[r2SCAN+rVV10] single Mn atom on freestanding graphene containing a C monovacancy at 4% biaxial tension, where it lands: Bader partial charge of manganese = 1.09 e, Hirshfeld atomic spin moment, Mn = 2.84 Bohr magnetons, net spin magnetization = 3 Bohr magnetons, shortest Mn–C interatomic distance = 1.84 Å
[r2SCAN] CdS (P63mc, hexagonal), Mn substituting for Cd at the I2 intrinsic stacking fault on (0001), charge 0: Q_Bader(Mn), site nearest the fault plane = 1.24 e, distance between manganese and its closest atom, for Mn on the site nearest the fault plane = 2.435 Å, Bader charge of Mn far from the fault = 1.24 e, Mn nearest-neighbour distance far from the fault plane = 2.435 Å, relaxation volume at a bulk-like site far from the fault plane = -7.6 Å3
[r2SCAN] TiSi2 (Fddd, orthorhombic), substitutional manganese impurity at the silicon site (MnSi): partial charge on manganese from Bader analysis = 0.18 e, magnetic moment on the Mn atom = 3.42 Bohr magnetons, defect relaxation volume = 4.4 Å3, d_min(Mn-Si) = 2.53 Å, d_min(Mn-Ti) = 2.63 Å
[r2SCAN] Mo2N (I41/amd, tetragonal), substitutional manganese impurity at the molybdenum site (MnMo): partial charge on manganese from Bader analysis = 0.85 e, magnetic moment on the Mn atom = 3.54 Bohr magnetons, defect relaxation volume = -0.3 Å3, d_min(Mn-N) = 2.07 Å
[r2SCAN+rVV10] one Mn atom on free-standing monolayer h-BN with a single N vacancy, where it lands from above: Bader partial charge of manganese = 0.21 e, Hirshfeld atomic spin moment, Mn = 2.57 Bohr magnetons, net spin magnetization = 2 Bohr magnetons, shortest Mn–B interatomic distance = 1.98 Å
[r2SCAN] an extra Mn atom in amorphous SiO2, charge +1, mean over cells (remark: a learned potential made the glass): atoms-in-molecules charge of Mn in the pre-migration state = 0.94 e, N↑ − N↓ in the initial state of migration = 6 Bohr magnetons, nearest-neighbor distance of Mn in the initial state of migration = 2.24 Å, E_strain of the glass (initial state of migration) = 0.51 eV
[rev-vdW-DF2] Mn/1H-TaS2 free-standing monolayer with one S2 double vacancy, both S atoms of a column removed (one Mn atom), where it lands: Bader partial charge of manganese = 0.54 e, Hirshfeld atomic spin moment, Mn = 3.92 Bohr magnetons, net spin magnetization = 3.57 Bohr magnetons, shortest Mn–S interatomic distance = 2.35 Å, shortest Mn–Ta interatomic distance = 2.69 Å
[r2SCAN] RuAl (Pm-3m, cubic), vacancy-mediated manganese diffusion, on Ru's site, paired with a vacancy of Ru: q_Bader(Mn) at the transition state = 0.13 e, Mn magnetic moment at the saddle point = 3.48 Bohr magnetons, relaxation volume at the saddle point = 4.1 Å3, minimum Mn-Al distance at the transition state = 2.65 Å, minimum Mn-Ru distance at the transition state = 2.84 Å
[r2SCAN] HfN (Fm-3m), Mn migration by the vacancy mechanism, on N's site, paired with a vacancy of N: Bader charge on Mn in the most stable configuration = -1.94 e, magnetic moment of the manganese atom in the minimum-energy configuration = 0.0 Bohr magnetons, relaxation volume in the lowest-energy state = 11.9 Å3, minimum Mn-Hf distance in the ground state = 2.31 Å
[r2SCAN+rVV10] one Mn atom on substrate-free monolayer 1H-MoTe2 with an isolated O_Te point defect in the top Te sublayer, where it lands from above: Bader partial charge of manganese = 0.77 e, Hirshfeld atomic spin moment, Mn = 5.16 Bohr magnetons, net spin magnetization = 5 Bohr magnetons, shortest Mn–O interatomic distance = 2.00 Å, shortest Mn–Te interatomic distance = 2.92 Å, shortest Mn–Mo interatomic distance = 2.93 Å
[r2SCAN] CdTe (F-43m, cubic), Mn replacing Cd at the coherent twin interface with (111) twin plane, a rotation twin, charge 0: Q_Bader(Mn), site nearest the fault plane = 0.99 e, distance between manganese and its closest atom, for Mn on the site nearest the fault plane = 2.753 Å, Bader charge of Mn far from the fault = 0.99 e, Mn nearest-neighbour distance far from the fault plane = 2.751 Å, relaxation volume at a bulk-like site far from the fault plane = -7.6 Å3
[r2SCAN] Au (Fm-3m, cubic), manganese replacing gold at the intrinsic stacking fault on the (111) plane: Q_Bader(Mn), site nearest the fault plane = 1.11 e, distance between manganese and its closest atom, for Mn on the site nearest the fault plane = 2.881 Å, Bader charge of Mn far from the fault = 1.11 e, Mn nearest-neighbour distance far from the fault plane = 2.882 Å, relaxation volume at a bulk-like site far from the fault plane = -1.8 Å3